First-principles data

| compound | space group | functional | result | measured |
|---|---|---|---|---|
| MgBeTe$_{2}$ | I$\bar{4}$2d | r²SCAN+rVV10 | theoretical density 4.37 g/cm³; energy above the convex hull of competing phases 38 meV atom⁻¹; cohesive energy per atom 3.38 eV atom⁻¹ | - |
| NdRu2O5 | Cmcm, No. 63 | DFT-r2SCAN | theoretical density 7.37 g/cm³; energy above the convex hull of competing phases 156 meV atom⁻¹; density of states at the Fermi energy 0.29 per eV per atom | - |
| TaCo$_{2}$As$_{3}$ | Pmn2$_{1}$ | r²SCAN+rVV10 | theoretical density 9.99 g/cm³; energy above the convex hull of competing phases 35 meV atom⁻¹; cohesive energy per atom 4.94 eV atom⁻¹; density of states at the Fermi energy 0.30 per eV per atom | - |
| Ga$_{2}$O$_{2}$(SeO$_{3}$) | Pbcm | r²SCAN+rVV10 | theoretical density 4.53 g/cm³; energy above the convex hull of competing phases 66 meV atom⁻¹; cohesive energy per atom 4.44 eV atom⁻¹ | - |
| VNiPt$_{2}$ | I4/mmm | DFT-r2SCAN | theoretical density 15.37 g/cm³; energy above the convex hull of competing phases -34 meV atom⁻¹; cohesive energy per atom 5.67 eV atom⁻¹; density of states at the Fermi energy 0.80 per eV per atom | - |
| spinel Dy$_{2}$MgS$_{4}$ | - | DFT-r2SCAN | theoretical density 4.60 g/cm³; energy above the convex hull of competing phases 12 meV atom⁻¹ | Dy2MgS4 (MnY2S4 type, Cmc21): density 5.26 g/cm³ (X-ray) |
| MgNiGe$_{3}$As$_{4}$ | P$\bar{1}$ | r²SCAN+rVV10 | theoretical density 5.22 g/cm³; energy above the convex hull of competing phases 89 meV atom⁻¹; cohesive energy per atom 3.63 eV atom⁻¹; density of states at the Fermi energy 0.16 per eV per atom | - |
| Ge$_{2}$TaO$_{6}$ | C2 | DFT-r2SCAN | theoretical density 5.89 g/cm³; energy above the convex hull of competing phases 65 meV atom⁻¹; cohesive energy per atom 5.84 eV atom⁻¹ | - |
| TiReO4 | Cmmm | DFT-r2SCAN | theoretical density 7.68 g/cm³; cohesive energy per atom 6.34 eV atom⁻¹; density of states at the Fermi energy 0.054 per eV per atom | - |
| Si4C4HF | P3m1 | DFT-r2SCAN | theoretical density 2.85 g/cm³; energy above the convex hull of competing phases 6 meV atom⁻¹; cohesive energy per atom 5.91 eV atom⁻¹ | - |
| AlHfVO6 | P21/c | DFT-r2SCAN | theoretical density 6.52 g/cm³; energy above the convex hull of competing phases 30 meV atom⁻¹; cohesive energy per atom 6.66 eV atom⁻¹ | - |
| GeTaWS$_{7}$ | Pm | r²SCAN+rVV10 | theoretical density 5.18 g/cm³; energy above the convex hull of competing phases 137 meV atom⁻¹; cohesive energy per atom 4.88 eV atom⁻¹; density of states at the Fermi energy 0.16 per eV per atom | - |
| MnAs$_{2}$Te$_{4}$ | R$\bar{3}$m | r²SCAN+rVV10 | theoretical density 5.92 g/cm³; energy above the convex hull of competing phases 55 meV atom⁻¹; cohesive energy per atom 2.92 eV atom⁻¹ | - |
| ZnGeSiO$_{5}$ | Pnnm | DFT-r2SCAN | theoretical density 4.37 g/cm³; energy above the convex hull of competing phases 149 meV atom⁻¹; cohesive energy per atom 5.12 eV atom⁻¹ | - |
| CuF | Fm$\bar{3}$m | DFT-r2SCAN | theoretical density 6.04 g/cm³; cohesive energy per atom 3.34 eV atom⁻¹; density of states at the Fermi energy 0.616 per eV per atom | - |
| Ti$_{3}$Ru$_{2}$Ir$_{3}$Si$_{2}$O$_{20}$ | Cmm2 | r²SCAN+U | theoretical density 7.21 g/cm³; energy above the convex hull of competing phases 61 meV atom⁻¹; density of states at the Fermi energy 0.14 per eV per atom | - |